Computed values

Ta2O5 (amorphous), reaction Ta-O + NH3 → Ta-NH2 + H-O of one molecule with one Ta-O bond, one scissile bond of 2.04 Å selected for a low-lying transition state, with 6 O around the target Ta and 2 Ta around the leaving O, whose other bond is at 159° to it
functional: transition-state theory on r2SCAN+rVV10
remark: not checked against measurements; a learned potential made the glass; other bonds change too; the search is unsure in glasses with a metal; rough, as the saddle's unstable mode wasn't resolved; the attacked bond doesn't fully break; includes a lasting rearrangement of the glass; a higher saddle may lie on the way; no tunnelling or back reaction
log10(r/s⁻¹) for the per-bond rate r at 400 °C and an equilibrium gas pressure of 1 bar: 4.4
log10(r/s⁻¹) for the per-bond rate r at 900 °C and an equilibrium gas pressure of 1 bar: 4.4

initially unpassivated molybdenum (100) surface with sulfur adsorbed to an areal density of 2.5 atoms/nm², reaction 1/2 S2(g) → S(surface), 0.79 nm² surface cell
functional: rev-vdW-DF2//r2SCAN+rVV10
remark: r2SCAN+rVV10 missed its lab check; r2SCAN+rVV10's magnetism here may be an artefact
coverage-averaged reaction energy, 0 → this coverage: -4.36 eV
mean ΔE_rxn from 1.3 nm⁻² up to this coverage: -4.52 eV

gaseous PdF3, name: palladium trifluoride
functional: r2SCAN-D4//ωB97X-D3(BJ)
remark: not checked against measurements; a ground state's spin is unsure
adiabatic ionization energy: 12.29 eV

Ru(0001) (clean surface), reaction HfCp(NMe2)3 → Hf(C5H5)(NMe2)2* + NMe2* (HfCp(NMe2)3 = (cyclopentadienyl)tris(dimethylamido)hafnium) at a full inhibitor layer of acetylacetone (enol) (bound by Hacac → C5H7O2* + ½ H2; 2.5 per nm²), less one molecule per cell,, 1.57 nm² supercell
functional: optB88-vdW//r2SCAN+rVV10
remark: not checked against measurements
reaction energy to the adsorbed products, relative to the separated reactants: 0.11 eV

CsCl-type LiAg (space group Pm-3m), (001) top surface, current along [100], single crystal with fully diffuse surfaces
functional: r2SCAN + a Boltzmann size-effect model
remark: not checked against measurements; its bulk resistivity comes from a calculation that missed its lab check
ρ(295 K) of a square wire, w = h = 5 nm: 21.7 μΩ cm
ρ(295 K) of a square wire, w = h = 10 nm: 14.5 μΩ cm
ρ(295 K) of a square wire, w = h = 20 nm: 11.0 μΩ cm

dehydrated a-SiO2 surface carrying free OH groups (1.4 per nm²) alongside strained, exposed Si atoms, O atom (bonded to C, and to Si of the surface) of intact adsorbed benzaldehyde, adsorption density 0.69 nm⁻²
functional: r2SCAN ΔSCF on r2SCAN+rVV10 geometries
remark: not checked against measurements; one small patch, and a learned potential made the glass; the surface is metastable, as it has a lower form; at best metastable, as a reacted form is lower
core-level O 1s binding-energy shift (relative to O bonded to C in gaseous benzaldehyde): 1.95 eV
initial-state part of the O 1s shift (relative to O bonded to C in gaseous benzaldehyde): 2.79 eV
final-state (screening) part of the O 1s shift (relative to O bonded to C in gaseous benzaldehyde): -0.84 eV

an isolated pair of neutral Co and Se atoms, lowest electronic state found, spin-unrestricted
functional: scalar-relativistic r2SCAN
number of unpaired electrons (nα − nβ) at r = 0.6 Å: 1
number of unpaired electrons (nα − nβ) at r = 0.7 Å: 1
number of unpaired electrons (nα − nβ) at r = 0.8 Å: 1
number of unpaired electrons (nα − nβ) at r = 0.9 Å: 1
number of unpaired electrons (nα − nβ) at r = 1 Å: 3
number of unpaired electrons (nα − nβ) at r = 1.1 Å: 3

Si(100)-(2×1) passivated with one H per dimer atom (two per dimer), etch step (*Si)SiF3 + HF(g) + H2O(g) → *SiH + H2O(g) + SiF4(g) (HF breaking the last Si-Si back bond, with H2O as the proton's relay; once the site has reacted with 2 HF), 1.18 nm² surface cell
functional: r2SCAN+rVV10
remark: not checked against measurements
ΔEco-ads of the two molecules prior to reaction (negative means binding): -0.85 eV
ΔE (separated reactants → separated products): -1.50 eV
E(adsorbed products) − E(separated reactants): -2.06 eV
desorption energy of the two gaseous products together: 0.56 eV